Simulation summary

1. (110) Nb2HfCN2 surface (space group I4mm), 4.4 Å thick film: rev-vdW-DF2 (remark: doubtful: it includes the strain energy of another functional's geometry) surface energy 1.83 J/m^2